First-principles data

LDA (VWN) run on CrMoN2 (space group P-3m1), on the lattice of WMoN2 finished: mean density of states in a window of roughly ±0.2 eV centred on EF = 0.823 states/eV per atom, average Fermi velocity = 3.874 10⁵ m/s, largest atomic spin magnetic moment = 0.000 μ_B